{"compound": "amorphous SiO2 surface carrying 4.1 × 10¹⁴ OH/cm²", "system": "band of the torsion of OH bonded to Si (one mode per cell) at the reacting site before the step O-SiHCl2* + H2O → O-SiHCl(OH)* + HCl (earlier: SiHCl3 binds at O-H and loses Cl as HCl), in-plane cell area of 1.5 nm²", "method": "PBEsol", "remark": "not checked against measurements; one small patch, and a learned potential made the glass; less sure, as it couples to atoms that were held; rough, from few k-points", "IR band intensity per simulation cell (sum over both field directions parallel to the surface) [km/mol]": 79}
{"compound": "Si(111) slab with a single H atom adsorbed on every top-layer atom", "system": "band of the umbrella of CH3 bonded to C (3 modes per cell) at the reacting site after the step Si-H* + Hf(NEtMe)4 → Si-Hf(NEtMe)3* + HNEtMe, in-plane cell area of 1.2 nm²", "method": "rev-vdW-DF2", "remark": "not checked against measurements; the product may have lower forms", "integrated IR absorption intensity per cell, polarised along the surface normal [km/mol]": 0.4}